Simulation summary

Mg8Ag6AlGa (space group I4/mmm)
functional: SevenNet-l3i5 (machine-learned potential)
GH: 11.16 GPa
E_Hill: 31.41 GPa
max. Γ phonon freq. (computed cell): 246.0 1/cm
VRH Poisson's ratio: 0.407
longitudinal wave speed cL in a polycrystal: 3.712 km/s
transverse wave speed cT in a polycrystalline solid: 1.466 km/s

YKFr2Br6 (space group Fm-3m, #225)
functional: PET-MAD-S 1.6+D3(BJ) (machine-learned potential)
GH: 6.68 GPa
E_Hill: 17.32 GPa
c11: 34.66 GPa
c12: 3.84 GPa
c44: 3.52 GPa
VRH Poisson's ratio: 0.295

CrK3H6 (space group Fm-3m, #225)
functional: MACE-MPA-0 (machine-learned potential)
GH: 18.86 GPa
E_Hill: 46.89 GPa
c11: 63.21 GPa
c12: 13.98 GPa
c44: 15.77 GPa
VRH Poisson's ratio: 0.243

PdNbTa (space group P4/nmm, #129)
functional: MACE-MPA-0 (machine-learned potential)
GH: 69.45 GPa
E_Hill: 186.6 GPa
c11: 291.0 GPa
c12: 181.1 GPa
c13: 141.4 GPa
c33: 280.5 GPa

MnNi3Te4 (space group P-43m)
functional: MACE-MPA-0 (machine-learned potential)
remark: not the ground state
GH: 19.59 GPa
E_Hill: 48.71 GPa
c11: 50.80 GPa
c12: 21.96 GPa
c44: 24.06 GPa
max. Γ phonon freq. (computed cell): 231.4 1/cm

MoBi6O12 (space group R-3, #148)
functional: PBEsol
GH: 32.11 GPa
E_Hill: 86.34 GPa
c11: 132.8 GPa
c12: 69.94 GPa

IrRuMnNb (space group F-43m, #216)
functional: SevenNet-l3i5 (machine-learned potential)
GH: 34.41 GPa
E_Hill: 98.54 GPa
c11: 243.2 GPa
c12: 240.5 GPa
c44: 108.2 GPa
VRH Poisson's ratio: 0.432

Ag2SnSi3As6 (space group P1)
functional: PET-MAD-S 1.6 (machine-learned potential)
GH: 24.89 GPa
E_Hill: 65.41 GPa
max. Γ phonon freq. (computed cell): 406.9 1/cm
AgSn2As3–AgSi2As3 mixing energy (Cc endmembers as reference): 11.03 meV atom⁻¹
VRH Poisson's ratio: 0.314
longitudinal wave speed cL in a polycrystal: 4.253 km/s

Pt4Pd2Fe2V (space group Cm, #8)
functional: MACE-MPA-0 (machine-learned potential)
GH: 83.20 GPa
E_Hill: 220.4 GPa
max. Γ phonon freq. (computed cell): 253.3 1/cm
VFe2Pd6–VFe2Pt6 mixing energy (Fmmm endmembers as reference): -11.05 meV atom⁻¹
VRH Poisson's ratio: 0.324
longitudinal wave speed cL in a polycrystal: 4.669 km/s

ZrHfSr2O6 (space group P4/m, #83)
functional: SevenNet-0 (machine-learned potential)
GH: 91.18 GPa
E_Hill: 228.0 GPa
max. Γ phonon freq. (computed cell): 755.3 1/cm
VRH Poisson's ratio: 0.250
longitudinal wave speed cL in a polycrystal: 6.574 km/s
transverse wave speed cT in a polycrystalline solid: 3.795 km/s

Ag2SrGeS4 (space group I222, #23)
functional: PBEsol
GH: 18.00 GPa
E_Hill: 48.31 GPa
VRH Poisson's ratio: 0.342
longitudinal wave speed cL in a polycrystal: 3.947 km/s
transverse wave speed cT in a polycrystalline solid: 1.933 km/s

RbLiSnBr3Cl3 (space group P1)
functional: SevenNet-l3i5+D3(BJ) (machine-learned potential)
GH: 4.78 GPa
E_Hill: 12.71 GPa
max. Γ phonon freq. (computed cell): 311.4 1/cm
RbLiSnCl6–RbLiSnBr6 mixing energy (P312 endmembers as reference): -0.607 meV atom⁻¹
VRH Poisson's ratio: 0.329
longitudinal wave speed cL in a polycrystal: 2.379 km/s

HfTi2Ir2PdZnIn2 (space group Amm2)
functional: PET-MAD-S 1.6 (machine-learned potential)
GH: 61.95 GPa
E_Hill: 161.4 GPa
max. Γ phonon freq. (computed cell): 267.2 1/cm
Ti3Ir2PdZnIn2–Hf3Ir2PdZnIn2 mixing energy (Amm2 endmembers as reference): 10.26 meV atom⁻¹
VRH Poisson's ratio: 0.303
longitudinal wave speed cL in a polycrystal: 4.369 km/s

Li2RuZr3 (space group P4/mmm, #123)
functional: PET-OMAD-S (machine-learned potential)
GH: 29.39 GPa
E_Hill: 78.49 GPa
c11: 121.7 GPa
c12: 72.72 GPa
c13: 67.90 GPa
c33: 80.28 GPa

Rb2LiMnH6 (space group P-3m1)
functional: PBEsol
GH: 10.37 GPa
E_Hill: 25.87 GPa
c11: 36.70 GPa
c12: 12.40 GPa
c13: -1.25 GPa
c33: 61.23 GPa

AlGa2In2P4Sb (space group Pm, #6)
functional: MACE-MPA-0+D3(BJ) (machine-learned potential)
GH: 29.73 GPa
E_Hill: 78.65 GPa
max. Γ phonon freq. (computed cell): 426.5 1/cm
In4AlP4Sb–Ga4AlP4Sb mixing energy (R3m endmembers as reference): 10.16 meV atom⁻¹
VRH Poisson's ratio: 0.323
Vickers hardness HV from an empirical formula: 4.489 GPa

Ta2CrFeRu2 (space group C2/m)
functional: SevenNet-l3i5 (machine-learned potential)
GH: 51.71 GPa
E_Hill: 142.9 GPa
max. Γ phonon freq. (computed cell): 289.1 1/cm
VRH Poisson's ratio: 0.382
longitudinal wave speed cL in a polycrystal: 4.593 km/s
transverse wave speed cT in a polycrystalline solid: 2.006 km/s

Co3Cu4 (space group R3)
functional: MACE-MPA-0 (machine-learned potential)
GH: 67.73 GPa
E_Hill: 176.8 GPa
c11: 265.4 GPa
c12: 106.4 GPa
c13: 84.92 GPa
c33: 280.0 GPa

ZnCd4S4Te (space group I-4m2, #119)
functional: Stillinger-Weber (force field)
GH: 30.24 GPa
E_Hill: 78.16 GPa
c11: 113.7 GPa
c12: 34.25 GPa
c13: 44.31 GPa
c33: 92.71 GPa

Ir2Sc12TeSe3 (space group P-6, #174)
functional: PET-OMAD-S (machine-learned potential)
GH: 37.48 GPa
E_Hill: 97.00 GPa
max. Γ phonon freq. (computed cell): 275.5 1/cm
Sc6IrTe2–Sc6IrSe2 mixing energy (P-62m endmembers as reference): 2.755 meV atom⁻¹
VRH Poisson's ratio: 0.294
longitudinal wave speed cL in a polycrystal: 4.642 km/s

NiCo2Ir (space group P4/mmm, #123)
functional: PET-OMat-S (machine-learned potential)
GH: 104.8 GPa
E_Hill: 261.3 GPa
c11: 260.7 GPa
c12: 130.9 GPa
c13: 128.0 GPa
c33: 250.7 GPa

B8As3P5 (space group Cm, #8)
functional: PET-MAD-S 1.6 (machine-learned potential)
GH: 143.4 GPa
E_Hill: 329.2 GPa
max. Γ phonon freq. (computed cell): 789.6 1/cm
BP–BAs mixing energy (P63mc endmembers as reference): 15.45 meV atom⁻¹
VRH Poisson's ratio: 0.148
Vickers hardness HV from an empirical formula: 21.65 GPa

Cu2NiSi (space group I-4m2, #119)
functional: MACE-MPA-0 (machine-learned potential)
GH: 59.57 GPa
E_Hill: 160.2 GPa
c11: 217.3 GPa
c12: 140.9 GPa
c13: 152.1 GPa
c33: 218.6 GPa

LaPSe (space group Pnma)
functional: PBEsol
GH: 46.79 GPa
E_Hill: 117.2 GPa
VRH Poisson's ratio: 0.252
longitudinal wave speed cL in a polycrystal: 4.881 km/s
transverse wave speed cT in a polycrystalline solid: 2.810 km/s
θD from elastic constants: 325.5 K

BiSrK (space group P63/mmc, #194)
functional: MACE-MPA-0 (machine-learned potential)
GH: 12.15 GPa
E_Hill: 30.51 GPa
c11: 36.88 GPa
c12: 16.79 GPa
c13: 12.67 GPa
c33: 30.98 GPa

Hg2Zn3Te5 (space group Cm)
functional: PBEsol
GH: 19.44 GPa
E_Hill: 51.19 GPa
VRH Poisson's ratio: 0.316
longitudinal wave speed cL in a polycrystal: 3.270 km/s
transverse wave speed cT in a polycrystalline solid: 1.695 km/s

HfZrNi3 (space group Cmc21)
functional: PET-OMat-S (machine-learned potential)
GH: 42.67 GPa
E_Hill: 117.2 GPa
max. Γ phonon freq. (computed cell): 349.9 1/cm
Zr2Ni3–Hf2Ni3 mixing energy (Cmce endmembers as reference): 2.088 meV atom⁻¹
VRH Poisson's ratio: 0.373
longitudinal wave speed cL in a polycrystal: 4.650 km/s

ZnPd5 (space group C2/m, #12)
functional: MACE-MPA-0 (machine-learned potential)
GH: 43.69 GPa
E_Hill: 119.4 GPa
VRH Poisson's ratio: 0.366
longitudinal wave speed cL in a polycrystal: 4.362 km/s
transverse wave speed cT in a polycrystalline solid: 2.005 km/s
θD from elastic constants: 271.5 K

Al2VTi3C2 (space group P-3m1, #164)
functional: PET-MAD-S 1.6 (machine-learned potential)
GH: 117.9 GPa
E_Hill: 274.8 GPa
c11: 290.3 GPa
c12: 49.21 GPa
c13: 70.77 GPa
c33: 268.4 GPa

CuIn4AlSe8 (space group P-42m)
functional: PET-MAD-S 1.6 (machine-learned potential)
GH: 18.97 GPa
E_Hill: 47.83 GPa
c11: 49.92 GPa
c12: 25.79 GPa
c13: 25.84 GPa
c33: 45.27 GPa

Rb2CsI3Br6 (space group C2/m, #12)
functional: PET-OMat-S (machine-learned potential)
GH: 2.73 GPa
E_Hill: 7.34 GPa
max. Γ phonon freq. (computed cell): 169.6 1/cm
CsIBr2–RbIBr2 mixing energy (R-3m endmembers as reference): 0.446 meV atom⁻¹
VRH Poisson's ratio: 0.346
longitudinal wave speed cL in a polycrystal: 1.742 km/s

Al2GaInHf8N4 (space group Imm2, #44)
functional: PET-MAD-S 1.6 (machine-learned potential)
GH: 104.8 GPa
E_Hill: 251.6 GPa
max. Γ phonon freq. (computed cell): 556.7 1/cm
Hf4GaAlN2–Hf4InAlN2 mixing energy (P-6m2 endmembers as reference): 6.592 meV atom⁻¹
VRH Poisson's ratio: 0.201
longitudinal wave speed cL in a polycrystal: 4.996 km/s